First-principles data

When Ru2RhNiAl4 (P4mm) is calculated with r2SCAN+rVV10, the calculated bandgap energy is 0.00 eV.

We ran PBEsol on Al2Cu (I4_1/amd) and found that its calculated bandgap energy is 0.00 eV. In experiments on Al2Cu (Al2Cu type, I4/mcm), the band gap is 0 eV (a metal, no gap).

When C2H8IN (C2/m) is calculated with HSE06+D3(BJ), the calculated bandgap energy is 5.62 eV.

We ran LDA (VWN) on TiCo2Si6 (P-3m1) (-3% biaxial strain in the (11-20) plane) and found that its calculated bandgap energy is 0.00 eV.